MgCd3TeS3 in Cm / GW (G0W0 from PBEsol) / calculated band gap: 2.2 eV
Co₄Mn₃Zn in R3̄m, #166 / DFT-HSE06 (remark: doubtful) / formation energy: -0.1 eV/atom